Relaxed structures from a DFT study of Al(CH3CH(CH2)CH3)3 adsorbed on Al-terminated θ-CuAl2(001) precovered with 5.5 I per nm²

They can include metastable forms and reference structures, such as a clean host or a free molecule. Learned potentials proposed many of the starting structures, and made any amorphous part.

A slab (Al80Cu30I10), relaxed in rev-vdW-DF2 with the first 60 atoms held:
120
Lattice="13.5152 0 0 0 13.5152 0 0 0 22.5" pbc="T T F"
Al 2.275 0.068 6
Al 5.474 0.428 6
Al 13.447 2.275 6
Al 3.131 2.635 6
Al 7.681 2.771 6
Al 10.88 3.131 6
Al 5.338 4.978 6
Al 8.537 5.338 6
Al 13.087 5.474 6
Al 2.771 5.834 6
Al 10.744 7.681 6
Al 0.428 8.041 6
Al 4.978 8.177 6
Al 8.177 8.537 6
Al 2.635 10.384 6
Al 5.834 10.744 6
Al 10.384 10.88 6
Al 0.068 11.24 6
Al 8.041 13.087 6
Al 11.24 13.447 6
Cu 0 0 7.218
Cu 9.461 1.352 7.218
Cu 5.406 2.703 7.218
Cu 1.352 4.055 7.218
Cu 10.812 5.406 7.218
Cu 6.758 6.758 7.218
Cu 2.703 8.109 7.218
Cu 12.164 9.461 7.218
Cu 8.109 10.812 7.218
Cu 4.055 12.164 7.218
Al 3.987 0.924 8.435
Al 7.186 1.284 8.435
Al 11.736 1.419 8.435
Al 1.419 1.779 8.435
Al 9.393 3.627 8.435
Al 12.591 3.987 8.435
Al 3.627 4.122 8.435
Al 6.826 4.482 8.435
Al 1.284 6.33 8.435
Al 4.482 6.69 8.435
Al 9.033 6.826 8.435
Al 12.232 7.186 8.435
Al 6.69 9.033 8.435
Al 9.889 9.393 8.435
Al 0.924 9.529 8.435
Al 4.122 9.889 8.435
Al 12.096 11.736 8.435
Al 1.779 12.096 8.435
Al 6.33 12.232 8.435
Al 9.529 12.591 8.435
Cu 0 0 9.653
Cu 9.461 1.352 9.653
Cu 5.406 2.703 9.653
Cu 1.352 4.055 9.653
Cu 10.812 5.406 9.653
Cu 6.758 6.758 9.653
Cu 2.703 8.109 9.653
Cu 12.164 9.461 9.653
Cu 8.109 10.812 9.653
Cu 4.055 12.164 9.653
Al 5.479 0.428 10.737
Al 8.503 5.271 10.714
Al 13.116 5.549 10.694
Al 0.15 11.207 10.707
Al 13.38 2.317 10.787
Al 5.332 4.989 10.837
Al 8.18 8.505 10.831
Al 2.655 10.359 10.801
Al 5.827 10.738 10.817
Al 10.41 10.916 10.825
Al 7.954 13.117 10.755
Al 11.231 13.384 10.802
Al 2.322 0.074 10.876
Al 3.179 2.623 10.871
Al 7.665 2.746 10.885
Al 10.854 3.152 10.897
Al 2.786 5.834 10.861
Al 10.711 7.648 10.859
Al 0.428 8.061 10.864
Al 4.927 8.185 10.879
Cu 9.47 1.35 12.099
Cu 1.398 4.041 12.086
Cu 10.768 5.379 12.128
Cu 6.689 6.78 12.116
Cu 12.153 9.408 12.118
Cu 8.101 10.813 12.11
Cu 0.031 13.507 12.114
Cu 5.453 2.756 12.197
Cu 2.622 8.087 12.156
Cu 4.094 12.127 12.154
Al 11.762 1.431 12.967
Al 1.506 1.765 12.95
Al 12.386 7.096 13.038
Al 6.544 9.102 12.978
Al 9.857 9.313 12.956
Al 1.75 11.856 13.012
Al 9.391 12.632 13.043
Al 3.664 4.311 13.12
Al 12.753 4.365 13.14
Al 12.446 11.588 13.134
Al 9.132 3.605 13.155
Al 8.795 6.297 13.23
Al 4.57 0.733 13.257
Al 7.259 1.232 13.303
Al 3.936 9.896 13.26
Al 1.403 6.223 13.387
Al 4.481 6.856 13.364
Al 0.818 9.347 13.435
Al 6.35 12.084 13.402
Al 6.544 4.658 13.478
I 2.839 1.167 15.296
I 12.277 2.776 15.3
I 9.327 8.003 15.291
I 10.871 12.114 15.287
I 4.301 8.543 15.621
I 8.299 1.96 15.667
I 2.013 5.289 15.799
I 0.154 8.946 15.934
I 6.134 5.097 16.022
I 6.526 11.732 15.979

A slab (Al80Cu30I10), relaxed in rev-vdW-DF2 with the first 60 atoms held:
120
Lattice="13.5152 0 0 0 13.5152 0 0 0 22.5" pbc="T T F"
Al 2.275 0.068 6
Al 5.474 0.428 6
Al 13.447 2.275 6
Al 3.131 2.635 6
Al 7.681 2.771 6
Al 10.88 3.131 6
Al 5.338 4.978 6
Al 8.537 5.338 6
Al 13.087 5.474 6
Al 2.771 5.834 6
Al 10.744 7.681 6
Al 0.428 8.041 6
Al 4.978 8.177 6
Al 8.177 8.537 6
Al 2.635 10.384 6
Al 5.834 10.744 6
Al 10.384 10.88 6
Al 0.068 11.24 6
Al 8.041 13.087 6
Al 11.24 13.447 6
Cu 0 0 7.218
Cu 9.461 1.352 7.218
Cu 5.406 2.703 7.218
Cu 1.352 4.055 7.218
Cu 10.812 5.406 7.218
Cu 6.758 6.758 7.218
Cu 2.703 8.109 7.218
Cu 12.164 9.461 7.218
Cu 8.109 10.812 7.218
Cu 4.055 12.164 7.218
Al 3.987 0.924 8.435
Al 7.186 1.284 8.435
Al 11.736 1.419 8.435
Al 1.419 1.779 8.435
Al 9.393 3.627 8.435
Al 12.591 3.987 8.435
Al 3.627 4.122 8.435
Al 6.826 4.482 8.435
Al 1.284 6.33 8.435
Al 4.482 6.69 8.435
Al 9.033 6.826 8.435
Al 12.232 7.186 8.435
Al 6.69 9.033 8.435
Al 9.889 9.393 8.435
Al 0.924 9.529 8.435
Al 4.122 9.889 8.435
Al 12.096 11.736 8.435
Al 1.779 12.096 8.435
Al 6.33 12.232 8.435
Al 9.529 12.591 8.435
Cu 0 0 9.653
Cu 9.461 1.352 9.653
Cu 5.406 2.703 9.653
Cu 1.352 4.055 9.653
Cu 10.812 5.406 9.653
Cu 6.758 6.758 9.653
Cu 2.703 8.109 9.653
Cu 12.164 9.461 9.653
Cu 8.109 10.812 9.653
Cu 4.055 12.164 9.653
Al 3.108 2.59 10.745
Al 7.707 2.829 10.725
Al 8.526 5.304 10.728
Al 2.589 10.402 10.731
Al 0.115 11.227 10.735
Al 10.897 3.139 10.836
Al 5.333 4.969 10.848
Al 13.094 5.485 10.793
Al 8.263 8.473 10.789
Al 5.774 10.666 10.784
Al 10.441 10.964 10.787
Al 7.956 13.145 10.78
Al 2.255 0.046 10.886
Al 5.441 0.456 10.887
Al 13.454 2.297 10.863
Al 2.779 5.838 10.87
Al 10.777 7.632 10.898
Al 0.428 8.042 10.895
Al 4.932 8.154 10.883
Al 11.291 13.48 10.883
Cu 9.488 1.391 12.108
Cu 5.44 2.715 12.106
Cu 1.359 4.07 12.065
Cu 2.652 8.11 12.14
Cu 12.18 9.438 12.123
Cu 8.11 10.816 12.119
Cu 4.013 12.2 12.133
Cu 0.05 0.051 12.179
Cu 10.826 5.356 12.156
Cu 6.709 6.715 12.153
Al 6.64 9.031 12.942
Al 9.885 9.339 12.947
Al 9.562 12.613 12.942
Al 6.312 12.262 12.953
Al 3.804 1.039 13.084
Al 11.795 1.626 13.053
Al 3.586 3.988 13.093
Al 4.391 6.571 13.129
Al 12.377 7.097 13.132
Al 7.354 1.722 13.188
Al 8.854 6.298 13.22
Al 3.648 10.048 13.21
Al 12.516 11.61 13.185
Al 12.734 4.133 13.312
Al 1.347 6.254 13.286
Al 1.329 1.931 13.371
Al 9.497 3.573 13.407
Al 6.698 4.492 13.417
Al 0.876 9.501 13.384
Al 1.799 12.169 13.413
I 6.718 0.127 15.293
I 9.437 7.958 15.296
I 5.331 9.529 15.306
I 10.901 12.242 15.295
I 2.797 6.138 15.581
I 0.455 2.888 15.741
I 10.047 3.103 15.921
I 0.113 8.975 15.861
I 2.316 12.771 15.918
I 6.257 4.571 15.982

A slab (Al80Cu30I10), relaxed in rev-vdW-DF2 with the first 60 atoms held:
120
Lattice="13.5152 0 0 0 13.5152 0 0 0 22.5" pbc="T T F"
Al 2.275 0.068 6
Al 5.474 0.428 6
Al 13.447 2.275 6
Al 3.131 2.635 6
Al 7.681 2.771 6
Al 10.88 3.131 6
Al 5.338 4.978 6
Al 8.537 5.338 6
Al 13.087 5.474 6
Al 2.771 5.834 6
Al 10.744 7.681 6
Al 0.428 8.041 6
Al 4.978 8.177 6
Al 8.177 8.537 6
Al 2.635 10.384 6
Al 5.834 10.744 6
Al 10.384 10.88 6
Al 0.068 11.24 6
Al 8.041 13.087 6
Al 11.24 13.447 6
Cu 0 0 7.218
Cu 9.461 1.352 7.218
Cu 5.406 2.703 7.218
Cu 1.352 4.055 7.218
Cu 10.812 5.406 7.218
Cu 6.758 6.758 7.218
Cu 2.703 8.109 7.218
Cu 12.164 9.461 7.218
Cu 8.109 10.812 7.218
Cu 4.055 12.164 7.218
Al 3.987 0.924 8.435
Al 7.186 1.284 8.435
Al 11.736 1.419 8.435
Al 1.419 1.779 8.435
Al 9.393 3.627 8.435
Al 12.591 3.987 8.435
Al 3.627 4.122 8.435
Al 6.826 4.482 8.435
Al 1.284 6.33 8.435
Al 4.482 6.69 8.435
Al 9.033 6.826 8.435
Al 12.232 7.186 8.435
Al 6.69 9.033 8.435
Al 9.889 9.393 8.435
Al 0.924 9.529 8.435
Al 4.122 9.889 8.435
Al 12.096 11.736 8.435
Al 1.779 12.096 8.435
Al 6.33 12.232 8.435
Al 9.529 12.591 8.435
Cu 0 0 9.653
Cu 9.461 1.352 9.653
Cu 5.406 2.703 9.653
Cu 1.352 4.055 9.653
Cu 10.812 5.406 9.653
Cu 6.758 6.758 9.653
Cu 2.703 8.109 9.653
Cu 12.164 9.461 9.653
Cu 8.109 10.812 9.653
Cu 4.055 12.164 9.653
Al 5.467 0.426 10.745
Al 8.501 5.264 10.7
Al 13.116 5.549 10.703
Al 0.184 11.199 10.694
Al 13.379 2.321 10.783
Al 3.173 2.621 10.85
Al 5.321 5.004 10.833
Al 4.968 8.201 10.797
Al 10.41 10.93 10.801
Al 7.95 13.117 10.762
Al 11.228 13.395 10.815
Al 2.328 0.074 10.86
Al 7.661 2.736 10.896
Al 10.865 3.164 10.893
Al 2.768 5.849 10.85
Al 10.731 7.662 10.883
Al 0.441 8.059 10.921
Al 8.187 8.525 10.854
Al 2.707 10.336 10.929
Al 5.833 10.748 10.856
Cu 6.731 6.787 12.043
Cu 0.027 0.016 12.105
Cu 9.461 1.375 12.131
Cu 1.392 4.04 12.08
Cu 10.819 5.417 12.139
Cu 12.157 9.433 12.096
Cu 8.095 10.817 12.104
Cu 5.45 2.742 12.182
Cu 2.679 8.093 12.232
Cu 4.098 12.103 12.183
Al 1.513 1.771 12.941
Al 11.767 1.465 12.964
Al 3.675 4.293 13.047
Al 6.512 9.075 13.046
Al 9.876 9.373 12.965
Al 1.748 11.921 13.04
Al 9.177 3.675 13.12
Al 9.4 12.634 13.051
Al 12.806 4.474 13.204
Al 8.844 6.405 13.16
Al 12.39 7.173 13.167
Al 12.519 11.586 13.155
Al 4.589 0.718 13.275
Al 4.596 6.843 13.305
Al 7.263 1.292 13.352
Al 6.639 4.655 13.36
Al 1.474 6.207 13.393
Al 0.855 9.414 13.43
Al 6.398 12.137 13.397
Al 4.009 9.872 13.472
I 2.838 1.214 15.294
I 12.22 2.824 15.3
I 9.103 8.114 15.266
I 10.935 12.159 15.292
I 5.841 5.813 15.735
I 13.081 8.486 15.674
I 8.006 2.244 15.752
I 1.991 5.401 15.851
I 3.189 10.092 15.939
I 6.831 11.652 15.927

A slab (Al81C12Cu30H27I10), relaxed in rev-vdW-DF2 with the first 60 atoms held:
160
Lattice="13.5152 0 0 0 13.5152 0 0 0 27.5" pbc="T T F"
Al 2.275 0.068 6
Al 5.474 0.428 6
Al 13.447 2.275 6
Al 3.131 2.635 6
Al 7.681 2.771 6
Al 10.88 3.131 6
Al 5.338 4.978 6
Al 8.537 5.338 6
Al 13.087 5.474 6
Al 2.771 5.834 6
Al 10.744 7.681 6
Al 0.428 8.041 6
Al 4.978 8.177 6
Al 8.177 8.537 6
Al 2.635 10.384 6
Al 5.834 10.744 6
Al 10.384 10.88 6
Al 0.068 11.24 6
Al 8.041 13.087 6
Al 11.24 13.447 6
Cu 0 0 7.218
Cu 9.461 1.352 7.218
Cu 5.406 2.703 7.218
Cu 1.352 4.055 7.218
Cu 10.812 5.406 7.218
Cu 6.758 6.758 7.218
Cu 2.703 8.109 7.218
Cu 12.164 9.461 7.218
Cu 8.109 10.812 7.218
Cu 4.055 12.164 7.218
Al 3.987 0.924 8.435
Al 7.186 1.284 8.435
Al 11.736 1.419 8.435
Al 1.419 1.779 8.435
Al 9.393 3.627 8.435
Al 12.591 3.987 8.435
Al 3.627 4.122 8.435
Al 6.826 4.482 8.435
Al 1.284 6.33 8.435
Al 4.482 6.69 8.435
Al 9.033 6.826 8.435
Al 12.232 7.186 8.435
Al 6.69 9.033 8.435
Al 9.889 9.393 8.435
Al 0.924 9.529 8.435
Al 4.122 9.889 8.435
Al 12.096 11.736 8.435
Al 1.779 12.096 8.435
Al 6.33 12.232 8.435
Al 9.529 12.591 8.435
Cu 0 0 9.653
Cu 9.461 1.352 9.653
Cu 5.406 2.703 9.653
Cu 1.352 4.055 9.653
Cu 10.812 5.406 9.653
Cu 6.758 6.758 9.653
Cu 2.703 8.109 9.653
Cu 12.164 9.461 9.653
Cu 8.109 10.812 9.653
Cu 4.055 12.164 9.653
Al 5.465 0.428 10.747
Al 8.506 5.273 10.713
Al 13.114 5.546 10.702
Al 0.174 11.203 10.697
Al 13.376 2.321 10.784
Al 5.327 4.993 10.829
Al 4.974 8.214 10.775
Al 10.409 10.924 10.8
Al 7.949 13.117 10.764
Al 11.232 13.39 10.807
Al 2.327 0.077 10.861
Al 3.175 2.627 10.863
Al 7.667 2.744 10.902
Al 10.857 3.164 10.904
Al 2.775 5.846 10.865
Al 10.725 7.657 10.882
Al 0.427 8.057 10.917
Al 8.182 8.522 10.857
Al 2.698 10.345 10.917
Al 5.832 10.754 10.859
Cu 0.029 0.008 12.102
Cu 9.474 1.356 12.114
Cu 1.396 4.04 12.08
Cu 10.798 5.406 12.15
Cu 6.736 6.778 12.055
Cu 12.149 9.428 12.098
Cu 8.088 10.809 12.1
Cu 5.443 2.744 12.192
Cu 2.652 8.113 12.205
Cu 4.092 12.101 12.181
Al 1.506 1.77 12.945
Al 11.773 1.456 12.965
Al 9.866 9.365 12.957
Al 1.75 11.916 13.044
Al 9.424 12.61 13.037
Al 3.66 4.281 13.117
Al 6.501 9.062 13.055
Al 9.162 3.628 13.167
Al 12.794 4.459 13.191
Al 8.82 6.343 13.212
Al 4.54 6.818 13.177
Al 12.358 7.165 13.176
Al 12.532 11.577 13.165
Al 4.579 0.714 13.278
Al 7.253 1.242 13.29
Al 6.595 4.656 13.397
Al 1.423 6.23 13.355
Al 0.841 9.405 13.435
Al 6.385 12.118 13.392
Al 3.998 9.862 13.467
I 9.123 8.128 15.246
I 2.827 1.198 15.295
I 12.297 2.8 15.298
I 10.945 12.148 15.295
I 8.216 2.189 15.635
I 13.108 8.444 15.684
I 2.115 5.387 15.777
I 5.998 5.61 15.877
I 3.19 10.108 15.935
I 6.842 11.662 15.915
H 9.194 4.934 17.055
H 5.371 2.646 17.212
H 11.724 5.314 17.38
H 9.046 6.511 17.826
H 7.325 8.148 17.849
C 9.027 5.425 18.037
H 5.596 8.547 17.968
H 4.263 0.613 18.182
H 10.517 3.079 18.158
H 6.036 0.478 18.255
C 5.313 2.541 18.315
H 11.439 6.795 18.321
H 3.149 2.861 18.375
C 11.52 5.699 18.395
H 4.099 4.36 18.485
C 6.554 8.578 18.511
C 5.172 1.048 18.631
H 7.452 2.463 18.621
Al 7.165 5.01 18.648
H 6.812 9.636 18.678
C 4.072 3.302 18.787
C 6.609 3.114 18.919
C 10.225 5.088 18.947
H 12.392 5.464 19.027
C 10.386 3.577 19.135
H 5.036 6.343 19.147
H 9.506 3.125 19.617
C 6.039 6.349 19.615
H 5.113 0.89 19.721
H 11.267 3.341 19.753
C 6.481 7.806 19.829
H 3.994 3.271 19.886
H 10.053 5.534 19.946
H 6.542 3.001 20.024
H 8.631 7.465 19.989
H 5.718 8.312 20.455
H 5.875 5.873 20.604
C 7.809 7.895 20.585
H 8.073 8.94 20.81
H 7.763 7.346 21.539

A slab (Al81C12Cu30H27I10), relaxed in rev-vdW-DF2 with the first 60 atoms held:
160
Lattice="13.5152 0 0 0 13.5152 0 0 0 27.5" pbc="T T F"
Al 2.275 0.068 6
Al 5.474 0.428 6
Al 13.447 2.275 6
Al 3.131 2.635 6
Al 7.681 2.771 6
Al 10.88 3.131 6
Al 5.338 4.978 6
Al 8.537 5.338 6
Al 13.087 5.474 6
Al 2.771 5.834 6
Al 10.744 7.681 6
Al 0.428 8.041 6
Al 4.978 8.177 6
Al 8.177 8.537 6
Al 2.635 10.384 6
Al 5.834 10.744 6
Al 10.384 10.88 6
Al 0.068 11.24 6
Al 8.041 13.087 6
Al 11.24 13.447 6
Cu 0 0 7.218
Cu 9.461 1.352 7.218
Cu 5.406 2.703 7.218
Cu 1.352 4.055 7.218
Cu 10.812 5.406 7.218
Cu 6.758 6.758 7.218
Cu 2.703 8.109 7.218
Cu 12.164 9.461 7.218
Cu 8.109 10.812 7.218
Cu 4.055 12.164 7.218
Al 3.987 0.924 8.435
Al 7.186 1.284 8.435
Al 11.736 1.419 8.435
Al 1.419 1.779 8.435
Al 9.393 3.627 8.435
Al 12.591 3.987 8.435
Al 3.627 4.122 8.435
Al 6.826 4.482 8.435
Al 1.284 6.33 8.435
Al 4.482 6.69 8.435
Al 9.033 6.826 8.435
Al 12.232 7.186 8.435
Al 6.69 9.033 8.435
Al 9.889 9.393 8.435
Al 0.924 9.529 8.435
Al 4.122 9.889 8.435
Al 12.096 11.736 8.435
Al 1.779 12.096 8.435
Al 6.33 12.232 8.435
Al 9.529 12.591 8.435
Cu 0 0 9.653
Cu 9.461 1.352 9.653
Cu 5.406 2.703 9.653
Cu 1.352 4.055 9.653
Cu 10.812 5.406 9.653
Cu 6.758 6.758 9.653
Cu 2.703 8.109 9.653
Cu 12.164 9.461 9.653
Cu 8.109 10.812 9.653
Cu 4.055 12.164 9.653
Al 5.468 0.427 10.745
Al 8.502 5.261 10.701
Al 13.116 5.548 10.706
Al 0.18 11.2 10.696
Al 13.378 2.321 10.783
Al 3.172 2.624 10.848
Al 5.323 5.004 10.839
Al 4.97 8.2 10.802
Al 10.411 10.928 10.801
Al 7.951 13.116 10.769
Al 11.229 13.396 10.814
Al 2.326 0.076 10.859
Al 7.662 2.733 10.896
Al 10.868 3.162 10.888
Al 2.769 5.852 10.851
Al 10.731 7.662 10.883
Al 0.442 8.058 10.918
Al 8.188 8.524 10.852
Al 2.704 10.339 10.924
Al 5.834 10.746 10.868
Cu 6.737 6.782 12.047
Cu 0.026 0.016 12.102
Cu 9.46 1.373 12.134
Cu 1.392 4.048 12.077
Cu 10.83 5.418 12.136
Cu 12.153 9.434 12.095
Cu 8.103 10.815 12.098
Cu 5.452 2.743 12.178
Cu 2.683 8.099 12.24
Cu 4.094 12.113 12.178
Al 1.505 1.779 12.931
Al 11.767 1.464 12.968
Al 3.676 4.29 13.046
Al 9.874 9.37 12.972
Al 1.75 11.923 13.043
Al 9.417 12.629 13.048
Al 9.192 3.678 13.107
Al 6.541 9.066 13.065
Al 12.813 4.475 13.211
Al 8.856 6.409 13.158
Al 12.398 7.173 13.167
Al 12.523 11.588 13.161
Al 4.583 0.728 13.273
Al 4.6 6.837 13.306
Al 7.264 1.31 13.37
Al 6.658 4.639 13.358
Al 1.489 6.205 13.408
Al 0.842 9.415 13.411
Al 4.049 9.88 13.44
Al 6.404 12.163 13.364
I 2.806 1.264 15.259
I 12.209 2.826 15.304
I 9.104 8.093 15.275
I 10.938 12.161 15.291
I 5.848 5.758 15.727
I 13.08 8.484 15.672
I 7.957 2.18 15.794
I 1.998 5.426 15.874
I 3.152 10.158 15.927
I 6.888 11.549 15.858
H 0.142 11.139 17.432
H 4.696 13.231 17.382
H 5.545 8.798 17.478
H 1.147 12.598 17.582
H 5.171 2.22 17.894
H 3.082 0.067 18.011
C 0.362 12.004 18.08
H 12.97 12.628 18.136
C 4.077 13.194 18.301
H 7.123 7.16 18.511
H 3.565 2.396 18.645
C 5.594 8.734 18.584
H 7.778 8.82 18.591
H 6.757 0.3 18.723
H 4.643 6.764 18.668
H 3.493 8.117 18.699
C 4.609 2.101 18.837
Al 3.812 11.273 18.779
C 6.969 8.161 18.948
H 1.772 9.707 18.861
H 6.298 10.76 18.878
C 4.484 7.787 19.046
C 5.416 10.153 19.156
C 4.696 0.649 19.328
C 2.032 10.623 19.426
C 0.805 11.552 19.475
C 6.15 0.288 19.645
H 5.031 2.807 19.57
H 13.473 10.982 19.907
H 7.073 8.07 20.042
H 1.839 13.406 19.993
H 4.454 7.735 20.147
H 6.239 12.8 20.088
H 4.119 0.588 20.273
H 6.594 1.008 20.35
H 5.462 10.079 20.266
C 1.04 12.759 20.388
H 2.24 10.254 20.452
H 0.13 13.372 20.483
H 1.336 12.439 21.399

A slab (Al81C12Cu30H27I10), relaxed in rev-vdW-DF2 with the first 60 atoms held:
160
Lattice="13.5152 0 0 0 13.5152 0 0 0 27.5" pbc="T T F"
Al 2.275 0.068 6
Al 5.474 0.428 6
Al 13.447 2.275 6
Al 3.131 2.635 6
Al 7.681 2.771 6
Al 10.88 3.131 6
Al 5.338 4.978 6
Al 8.537 5.338 6
Al 13.087 5.474 6
Al 2.771 5.834 6
Al 10.744 7.681 6
Al 0.428 8.041 6
Al 4.978 8.177 6
Al 8.177 8.537 6
Al 2.635 10.384 6
Al 5.834 10.744 6
Al 10.384 10.88 6
Al 0.068 11.24 6
Al 8.041 13.087 6
Al 11.24 13.447 6
Cu 0 0 7.218
Cu 9.461 1.352 7.218
Cu 5.406 2.703 7.218
Cu 1.352 4.055 7.218
Cu 10.812 5.406 7.218
Cu 6.758 6.758 7.218
Cu 2.703 8.109 7.218
Cu 12.164 9.461 7.218
Cu 8.109 10.812 7.218
Cu 4.055 12.164 7.218
Al 3.987 0.924 8.435
Al 7.186 1.284 8.435
Al 11.736 1.419 8.435
Al 1.419 1.779 8.435
Al 9.393 3.627 8.435
Al 12.591 3.987 8.435
Al 3.627 4.122 8.435
Al 6.826 4.482 8.435
Al 1.284 6.33 8.435
Al 4.482 6.69 8.435
Al 9.033 6.826 8.435
Al 12.232 7.186 8.435
Al 6.69 9.033 8.435
Al 9.889 9.393 8.435
Al 0.924 9.529 8.435
Al 4.122 9.889 8.435
Al 12.096 11.736 8.435
Al 1.779 12.096 8.435
Al 6.33 12.232 8.435
Al 9.529 12.591 8.435
Cu 0 0 9.653
Cu 9.461 1.352 9.653
Cu 5.406 2.703 9.653
Cu 1.352 4.055 9.653
Cu 10.812 5.406 9.653
Cu 6.758 6.758 9.653
Cu 2.703 8.109 9.653
Cu 12.164 9.461 9.653
Cu 8.109 10.812 9.653
Cu 4.055 12.164 9.653
Al 5.468 0.426 10.744
Al 8.5 5.26 10.699
Al 13.116 5.546 10.705
Al 0.185 11.198 10.696
Al 13.379 2.322 10.783
Al 3.171 2.622 10.847
Al 5.322 5.005 10.839
Al 2.767 5.851 10.849
Al 4.968 8.2 10.803
Al 10.41 10.93 10.798
Al 7.952 13.117 10.772
Al 11.228 13.398 10.816
Al 2.327 0.074 10.861
Al 7.66 2.732 10.895
Al 10.869 3.163 10.887
Al 10.731 7.665 10.884
Al 0.442 8.056 10.92
Al 8.187 8.525 10.855
Al 2.709 10.337 10.922
Al 5.833 10.745 10.863
Cu 6.734 6.785 12.047
Cu 0.025 0.018 12.101
Cu 9.458 1.375 12.138
Cu 1.392 4.047 12.078
Cu 10.833 5.422 12.135
Cu 12.154 9.438 12.091
Cu 8.102 10.817 12.097
Cu 5.451 2.746 12.178
Cu 2.683 8.097 12.24
Cu 4.093 12.107 12.184
Al 1.505 1.778 12.931
Al 11.767 1.468 12.967
Al 3.677 4.289 13.042
Al 9.874 9.375 12.971
Al 1.746 11.925 13.042
Al 9.193 3.688 13.097
Al 8.858 6.421 13.15
Al 6.525 9.076 13.061
Al 12.499 11.599 13.145
Al 9.413 12.632 13.057
Al 12.816 4.483 13.215
Al 12.401 7.178 13.166
Al 4.577 0.732 13.268
Al 4.598 6.838 13.31
Al 7.261 1.323 13.378
Al 6.661 4.641 13.359
Al 1.499 6.199 13.415
Al 0.847 9.425 13.4
Al 6.402 12.173 13.35
Al 4.025 9.88 13.473
I 2.789 1.233 15.257
I 12.191 2.836 15.302
I 9.098 8.101 15.269
I 10.954 12.162 15.305
I 13.056 8.481 15.637
I 5.837 5.772 15.722
I 7.907 2.178 15.813
I 6.895 11.572 15.839
I 1.982 5.43 15.889
I 3.212 10.011 16.006
H 4.599 13.128 17.356
H 5.788 8.77 17.475
H 1.017 11.368 17.814
H 4.87 2.162 17.86
H 2.946 13.265 17.989
H 1.48 8.831 18.299
C 3.99 13.034 18.277
H 7.463 7.19 18.436
H 3.219 2.195 18.535
H 8.075 8.869 18.485
C 5.896 8.723 18.578
H 12.932 11.238 18.585
H 4.997 6.732 18.742
H 6.579 0.401 18.761
C 4.276 2.001 18.777
H 3.819 8.061 18.813
H 6.533 10.786 18.781
C 0.487 11.418 18.781
C 7.302 8.188 18.878
Al 3.999 11.143 18.913
H 13.36 8.737 18.994
C 4.835 7.757 19.111
C 5.708 10.143 19.139
C 0.897 8.967 19.225
H 0.593 12.444 19.168
C 4.476 0.57 19.296
H 4.596 2.752 19.518
C 5.948 0.353 19.665
C 1.049 10.389 19.768
H 7.458 8.103 19.966
H 1.255 8.224 19.955
H 6.117 12.885 20.132
H 3.875 0.471 20.222
H 4.863 7.724 20.213
H 5.841 10.09 20.242
C 2.508 10.683 20.157
H 6.304 1.123 20.366
H 0.426 10.45 20.683
H 2.871 9.871 20.815
H 2.517 11.595 20.794
